Simulation summary

With HSE06 + SOC, we obtain for electrons in NaOH·H2O (space group No. 61) a Seebeck coefficient at 600 K and a carrier concentration of 1e+18 cm⁻³ of -494 μV K⁻¹, a Seebeck coefficient at 600 K and a carrier concentration of 1e+19 cm⁻³ of -299 μV K⁻¹ and a Seebeck coefficient at 600 K and a carrier concentration of 1e+20 cm⁻³ of -126 μV K⁻¹. Calculations on holes in BaMg(SeO4)2 (space group No. 148) with r2SCAN + SOC (remark: The holes are so heavy that they may hop rather than move in bands, which the calculation assumes) yield a Seebeck coefficient at 600 K and a carrier concentration of 1e+18 cm⁻³ of 845 μV K⁻¹, a Seebeck coefficient at 600 K and a carrier concentration of 1e+19 cm⁻³ of 647 μV K⁻¹, a Seebeck coefficient at 600 K and a carrier concentration of 1e+20 cm⁻³ of 449 μV K⁻¹ and a Seebeck coefficient at 600 K and a carrier concentration of 1e+21 cm⁻³ of 255 μV K⁻¹. With r2SCAN + SOC, we obtain for holes in Sr2Sn(Se4)(OH)6·6H2O (space group No. 2) (remark: The undoped crystal's own electrons and holes change the coefficient by 10 μV/K or more up to 10¹⁸ per cm³ at 600 K and up to 10¹⁹ at 900 K, and the second set's often at heavier doping and lower temperature too. Those values, of which some even have their sign reversed, hang on the gap, and on giving electrons and holes the same relaxation time. r2SCAN usually makes a gap too narrow. HSE06 gives these bands a gap of 1.45 eV) a Seebeck coefficient at 600 K and a carrier concentration of 1e+18 cm⁻³ of 642 μV K⁻¹, a Seebeck coefficient at 600 K and a carrier concentration of 1e+19 cm⁻³ of 508 μV K⁻¹, a Seebeck coefficient at 600 K and a carrier concentration of 1e+20 cm⁻³ of 311 μV K⁻¹ and a Seebeck coefficient at 600 K and a carrier concentration of 1e+21 cm⁻³ of 115 μV K⁻¹. With HSE06 + SOC, we obtain for holes in AgTaTeO6 (space group No. 163) a Seebeck coefficient at 600 K and a carrier concentration of 1e+18 cm⁻³ of 770 μV K⁻¹, a Seebeck coefficient at 600 K and a carrier concentration of 1e+19 cm⁻³ of 572 μV K⁻¹, a Seebeck coefficient at 600 K and a carrier concentration of 1e+20 cm⁻³ of 374 μV K⁻¹ and a Seebeck coefficient at 600 K and a carrier concentration of 1e+21 cm⁻³ of 185 μV K⁻¹.